Computed values

1. monoclinic Ag3TaS2Te2 (C2): HSE06 calculated smallest direct gap 1.500 eV, hole mass (harmonic mean over directions) 0.720 m_e